1. tetragonal barium tungstate, (001) in-plane biaxial strain of -1%: GW (G0W0 from HSE06) calculated VBM–CBM gap 7.54 eV
2. Sr2Ca4Te3Se3 [C2/m]: HSE06 calculated VBM–CBM gap 2.57 eV
3. Mg4Sn3GeP8 [P1]: PBEsol calculated VBM–CBM gap 1.34 eV
4. RbK5P2 [P3m1], (0001) in-plane biaxial strain of -1.5%: HSE06 calculated VBM–CBM gap 0.77 eV
5. aluminum monoselenide (AlSe) [R3m]: HSE06+D3(BJ) calculated VBM–CBM gap 1.71 eV
6. NaGaIn2F6 [R-3m]: HSE06 calculated VBM–CBM gap 4.19 eV
7. ZrPbTeSe6 [Cm]: HSE06 calculated VBM–CBM gap 0.00 eV
8. Ag2CaSnS4 [I-42m]: PBEsol+D3(BJ) calculated VBM–CBM gap 0.95 eV
9. Hf2TiZrN4 [P2/m]: r2SCAN calculated VBM–CBM gap 0.00 eV
10. HgCd4SeTe4 [R3m], (0001) in-plane biaxial strain of +1.5%: AK13 calculated VBM–CBM gap 0.94 eV
11. aluminum tantalate (AlTaO4) [P2/c]: HSE06 calculated VBM–CBM gap 5.26 eV
12. Sc4Co [I4/m], (100) in-plane biaxial strain of +0.5%: HSE06 calculated VBM–CBM gap 0.00 eV
13. Cd4SSeTe2 [P-42m], +2.25% shear strain between [001] and [100]: LMBJ calculated VBM–CBM gap 1.63 eV
14. BeCN2 [I-42d]: BLYP calculated VBM–CBM gap 4.48 eV
15. hexagonal potassium antimonide: DD-RSH-CAM calculated VBM–CBM gap 1.05 eV [measured: band gap 1.1 eV (hexagonal, Na3As type, n-type)]
16. Bi2ZrO5 [Cmc21]: HSE06 calculated VBM–CBM gap 3.69 eV